Calculated properties

Compound, Symmetry, System, Functional, Enthalpy relative to the Pnma phase [meV atom⁻¹]
PtSi, "Pm-3m, cubic", at 12 GPa, PET-MAD-S 1.6 (machine-learned potential), 479.4